Computed values

orthorhombic Ti₃HfC₃N (No. 38)
functional: r2SCAN
density: 7.297 g/cm³
mean distance to the nearest neighbour: 2.165 Å
lattice constant a: 3.112 Å
lattice constant b: 6.223 Å
lattice constant c: 8.744 Å
mean distance from the Hf site to its 6 nearest neighbours: 2.234 Å

half-Heusler TiIrSb
functional: r2SCAN
density: 10.39 g/cm³
mean distance to the nearest neighbour: 2.658 Å
lattice constant a: 6.139 Å
mean distance from the Sb site to its 4 nearest neighbours: 2.658 Å

cubic AgBaF₃ (No. 221)
functional: r2SCAN
density: 5.479 g/cm³
mean distance to the nearest neighbour: 2.440 Å
lattice constant a: 4.508 Å
mean distance from the Ag site to its 6 nearest neighbours: 2.254 Å

monoclinic In₂Ga₂PSbN₂ (No. 6)
functional: r2SCAN
density: 5.926 g/cm³
mean distance to the nearest neighbour: 2.188 Å
lattice constant a: 5.296 Å
lattice constant b: 3.763 Å
lattice constant c: 7.731 Å
β of the conventional cell: 90.53 °

orthorhombic Pb₄Ir₂Pt₂C₃N (No. 69)
functional: r2SCAN
density: 11.96 g/cm³
mean distance to the nearest neighbour: 2.169 Å
lattice constant a: 7.567 Å
lattice constant b: 7.677 Å
mean distance from the Pb site to its 4 nearest neighbours: 2.745 Å

Sn4S6TeSe (P1)
functional: r2SCAN+D3(BJ)
density: 4.777 g/cm³
mean distance to the nearest neighbour: 2.611 Å
lattice constant a: 6.673 Å
lattice constant b: 7.464 Å
lattice constant c: 7.466 Å
mean distance from Se to its 3 nearest neighbours: 2.702 Å

hexagonal NbRu₃ (No. 194)
functional: r2SCAN
density: 11.32 g/cm³
mean distance to the nearest neighbour: 2.701 Å
lattice constant a: 5.549 Å
lattice constant c: 4.357 Å
mean distance from the Nb site to its 12 nearest neighbours: 2.742 Å

ε-triiron nitride
functional: r2SCAN
density: 7.419 g/cm³
mean distance to the nearest neighbour: 1.911 Å
lattice constant a: 4.676 Å
lattice constant c: 4.292 Å
mean distance from the Fe site to its 2 nearest neighbours: 1.911 Å
observed: density = 7.353 g/cm³ (X-ray density), a = 4.693, c = 4.371 Å (ε)

tetragonal FeZn₃Te₄ (No. 111)
functional: PBEsol
density: 5.761 g/cm³
mean distance to the nearest neighbour: 2.590 Å
lattice constant a: 6.040 Å
lattice constant c: 6.023 Å
mean distance from the Fe site to its 4 nearest neighbours: 2.567 Å

tetragonal BaZn₃Ga (No. 107)
functional: r2SCAN
density: 6.113 g/cm³
mean distance to the nearest neighbour: 2.787 Å
lattice constant a: 4.527 Å
lattice constant c: 10.69 Å
mean distance from the Ba site to its 16 nearest neighbours: 3.488 Å

rhombohedral KLi₂As (No. 160)
functional: r2SCAN
density: 2.098 g/cm³
mean distance to the nearest neighbour: 2.697 Å
lattice constant a: 4.455 Å
lattice constant c: 17.67 Å
mean distance from the As site to its 6 nearest neighbours: 2.597 Å

orthorhombic dizinc titanate (No. 74)
functional: r2SCAN
density: 5.337 g/cm³
mean distance to the nearest neighbour: 1.974 Å
lattice constant a: 5.882 Å
lattice constant b: 5.960 Å
lattice constant c: 8.615 Å
mean distance from the Ti site to its 6 nearest neighbours: 1.976 Å
observed: Zn2TiO4 (spinel, Fd-3m): density = 5.32 g/cm³ (X-ray density)

monoclinic diyttrium triselenide (No. 11)
functional: PBEsol
density: 4.863 g/cm³
mean distance to the nearest neighbour: 2.782 Å
lattice constant a: 7.059 Å
lattice constant b: 4.079 Å
lattice constant c: 9.836 Å
β of the conventional cell: 90.51 °
observed: Y2Se3 (Fddd): density = 5.13 g/cm³

orthorhombic NaTlSSe (No. 24)
functional: r2SCAN
density: 4.711 g/cm³
mean distance to the nearest neighbour: 2.635 Å
lattice constant a: 6.557 Å
lattice constant b: 6.692 Å
mean distance from Na to its 4 nearest neighbours: 2.826 Å

tetragonal HfZrPt₄Ni₂ (No. 139)
functional: r2SCAN
density: 16.02 g/cm³
mean distance to the nearest neighbour: 2.770 Å
lattice constant a: 5.578 Å
lattice constant c: 7.778 Å
mean distance from Hf to its 12 nearest neighbours: 2.776 Å
mean distance from Zr to its 12 nearest neighbours: 2.776 Å

Mg2Ga2PN (Imma)
functional: r2SCAN
density: 3.923 g/cm³
mean distance to the nearest neighbour: 2.135 Å
lattice constant a: 4.826 Å
lattice constant b: 5.037 Å
lattice constant c: 16.23 Å
mean distance from N to its nearest neighbour: 1.846 Å

cubic MgPtZnIn (No. 216)
functional: r2SCAN
density: 9.716 g/cm³
mean distance to the nearest neighbour: 2.810 Å
lattice constant a: 6.488 Å
mean distance from the Zn site to its 8 nearest neighbours: 2.810 Å

orthorhombic IrPt₃ (No. 47)
functional: r2SCAN
density: 21.43 g/cm³
mean distance to the nearest neighbour: 2.740 Å
lattice constant a: 2.784 Å
lattice constant b: 3.895 Å
lattice constant c: 5.557 Å
mean distance from the Ir site to its 12 nearest neighbours: 2.762 Å

orthorhombic YIn₂AlN₄ (No. 25)
functional: HSE06
density: 5.730 g/cm³
mean distance to the nearest neighbour: 2.039 Å
lattice constant a: 3.466 Å
lattice constant b: 7.169 Å
lattice constant c: 4.684 Å
mean distance from In to its 4 nearest neighbours: 2.162 Å

rhombohedral silver indium ditelluride (No. 160)
functional: r2SCAN
density: 5.787 g/cm³
mean distance to the nearest neighbour: 2.774 Å
lattice constant a: 4.619 Å
lattice constant c: 22.27 Å
shortest distance from Ag to another atom: 2.726 Å
observed: AgInTe2 (chalcopyrite, I-42d): density = 6.12 g/cm³ (X-ray)

monoclinic Al₂Ga₂GeO₈ (No. 12)
functional: r2SCAN
density: 4.808 g/cm³
mean distance to the nearest neighbour: 1.803 Å
lattice constant a: 12.06 Å
lattice constant b: 2.965 Å
lattice constant c: 9.266 Å
β of the conventional cell: 124.8 °

trigonal YTi₂N₃ (No. 164)
functional: r2SCAN
density: 5.740 g/cm³
mean distance to the nearest neighbour: 2.187 Å
lattice constant a: 3.131 Å
lattice constant c: 7.726 Å
mean distance from the Ti site to its 6 nearest neighbours: 2.156 Å

orthorhombic Pt₃Ag (No. 65)
functional: r2SCAN
density: 18.44 g/cm³
mean distance to the nearest neighbour: 2.771 Å
lattice constant a: 5.597 Å
lattice constant b: 8.048 Å
lattice constant c: 2.771 Å
mean distance from the Pt site to its 12 nearest neighbours: 2.805 Å

tetragonal Sr₃Y₂Ag₂O₅Se₂ (No. 139)
functional: r2SCAN
density: 5.600 g/cm³
mean distance to the nearest neighbour: 2.466 Å
lattice constant a: 4.341 Å
lattice constant c: 28.14 Å
mean distance from the Y site to its 5 nearest neighbours: 2.179 Å